With r2SCAN+rVV10//rev-vdW-DF2, we obtain for the reaction (EtCp)* → cyclo[C(CHCH3)CHCHCHCH]* + H* on Ru(0001) (remark: not checked against measurements) a reaction energy relative to isolated adsorbed species, without coadsorbate interactions of -0.68 eV.
With PBEsol on rescaled r2SCAN geometries, we obtain for cleavage fracture on (101) planes in MgF₂ (space group P4₂/mnm) (rutile phase, fluorine termination on both faces, cut through a 1.00 Å interlayer gap) (remark: not checked against measurements) a relaxed work of separation W_sep in the 1×1 surface cell (both surfaces combined) of 1.593 J m⁻², an unrelaxed cleavage energy (total for both faces) of 1.913 J m⁻² and a maximum traction under rigid separation (estimated at the r2SCAN peak-traction opening) of 16.3 GPa.
Calculations on wurtzite Zn0.67Mg0.33O with uncompensated vacancies on 2.08% of the O sites (stress-free, one quasi-random Zn32Mg16O47 cell, single domain) with hybrid DFT (HSE06) (remark: the same calculation in r2SCAN+rVV10 missed its lab check) yield a piezoelectric coefficient d33 of 12.0 pm/V, a piezoelectric coefficient d31 of -5.4 pm/V, a piezoelectric coefficient d15 of -8.2 pm/V and a thin-film piezoelectric coefficient d33,f along c, substrate-clamped of 6.59 pm/V.
Calculations on an ordered monolayer of the phosphonic acid C10H6F17O3P (R-PO(OH)2 → RPO3H* + H*, R = 1H,1H,2H,2H-perfluorodecyl, H* on a surface anion) on bare monoclinic HfO2(-111) (3.44 molecules per nm², 3 per cell) with optB88-vdW on rev-vdW-DF2 geometries (remark: not checked against measurements) yield a grafting energy per molecule from the vapour onto the ungrafted surface (favourable when negative) of -4.29 eV.
Calculations on an Al atom (in C2H6Al; bonded to 2 C, and to 2 O of the surface) of reacted AlMe3 (split into C2H6Al (on O) and CH3 (on Si)) on dehydrated a-SiO₂ surface carrying free OH groups (1.4 per nm²) alongside strained, exposed Si atoms (0.69 nm⁻² coverage) with PBEsol ΔSCF on r2SCAN+rVV10 geometries (remark: not checked against measurements; one small patch, and a learned potential made the glass; the surface is metastable, as it has a lower form; other products may be lower) yield an Al 2p3/2 BE shift from Al bound to 3 C in gas-phase TMA of -0.39 eV.
With RPBE on rescaled r2SCAN geometries, we obtain for a free-standing wire, 0.61 nm across and running along [110], of NbAs (space group I4₁md) (modeled as a periodic Nb₄As₄ cell of 8 atoms) (remark: partly reconstructed from the ideal cut) a N(EF) of 0.323 states/(eV atom).
Calculations on O-site N in amorphous In-Zn mixed oxide ([In]:[Zn] = 1:1) (oxygen site, original nearest neighbors: Zn 1.95 Å, In 2.05 Å, In 2.11 Å) with DFT (r2SCAN) (remark: a learned potential made the glass; not checked against measurements, and a related check on crystals missed; a single hole may be bound too weakly; one site in one model) yield a (+/0) donor level below the conduction band of -0.04 eV, a (0/-) acceptor level below the conduction band of 0.29 eV, a (+/0) donor level above the valence band of 1.04 eV and a (0/-) acceptor level above the valence band of 0.71 eV.
With LAK on r2SCAN geometries, we obtain for an O atom (bonded to 2 In and 2 Zn; 3.58 Å from the defect) at an O vacancy (charge 0; the missing O was bonded to 2 Ga and 2 Zn; nearest metals Ga at 1.4 Å, Zn at 1.6 Å, Zn at 2.3 Å, Ga at 2.4 Å and Zn at 3.5 Å) in a-InGaZnO₄ (remark: such values missed their lab check; a learned potential made the glass; the sign means little, as η is near 1) a NQCC C_Q for ¹⁷O of 0.87 MHz.